Calculated properties

Task: estimate the r2SCAN+D3(BJ) result for NiI3 [R-3].
Answer: calculated band gap Eg 0.00 eV

Q: What does HSEsol give for MoZn3 (0001) [P6_3/mmc] (t_film = 15.5 Å)?
A: The calculated band gap Eg is 0.00 eV.

Task: estimate the HSE06 result for Rh3NiB2 [C2/m].
Answer: calculated band gap Eg 0.00 eV

Q: What does r2SCAN+SOC give for MoPt2Ag (110) [P4/mmm] (t_film = 5.9 Å)?
A: The calculated band gap Eg is 0.00 eV.

Q: What does PBEsol+DMFT give for TaMoO4 [Cmmm]?
A: The calculated band gap Eg is 0.00 eV.

Q: What does PBEsol+DMFT give for a two-dimensional crystal of TiV2Se6 [C2/m] (layer count 2)?
A: The calculated band gap Eg is 0.00 eV.

Q: What does HSE12s give for Pd5Au (010) [C2/m] (t_film = 8.3 Å)?
A: The calculated band gap Eg is 0.00 eV.

Q: What does HSE12s give for the (001) surface of Pt2Pd5 [C2/m] (18.2 Å film)?
A: The calculated band gap Eg is 0.00 eV.